Simulation summary

With r²SCAN+rVV10 with HSE06 band edges, we obtain for the hexagonal VP(10-10)/orthorhombic MgSiN₂(100) interface (remark: this method failed a lab check: a barrier's change between two metals on one substrate) an electron barrier of 3.18 eV and a hole barrier of 2.41 eV.
Calculations on tetragonal TaBO₄(110) on orthorhombic BaSiO₃(001) with r²SCAN+rVV10 yield a work of separation of 0.61 J/m², a shortest distance across of 2.02 Å and an interface dipole of 2.22 eV.
With r²SCAN+rVV10, we obtain for tetragonal ZnIn₂Se₄(100) on tetragonal LaSF(001) a work of separation of 0.31 J/m², a shortest distance across of 3.19 Å and an interface dipole of -0.33 eV.
With r2SCAN meta-GGA, we obtain for crystalline Nb3Be on amorphous HfO2 (remark: a learned potential made the glass; this method failed its lab check) an effective work function of 3.785 eV.
With r²SCAN with hybrid band edges, we obtain for amorphous B₂O₃ on top of 1L MoS₂ (remark: a learned potential made the glass; this method failed its lab check) an electron barrier of 4.066 eV and a hole barrier of 4.229 eV.
Calculations on Ni(111) on PdSi(011) (MnP structure) with r²SCAN+rVV10 (remark: this method failed its lab check) yield a work of separation of 3.53 J/m², a work of adhesion (at most twice the metal's surface energy) of 3.53 J/m² and a contact angle of 65 degrees.
With r2SCAN meta-GGA, we obtain for the Fe-on-Al or Fe-on-Ga substitutional defect at the interface of Al₀.₂₅Ga₀.₇₅N on (0001) GaN (impurity sheet density 2.85×10¹⁴ cm⁻²) an energy relative to the main interface site (in place of Ga, in the interior of Al0.25Ga0.75N) of 0.00 eV.
With r²SCAN+rVV10 with HSE06 band edges, we obtain for a film of cubic BeSe(110) on orthorhombic Ca₂Al₂O₅(010) a valence offset (film less substrate) of 2.19 eV and a conduction offset (film less substrate) of 0.24 eV.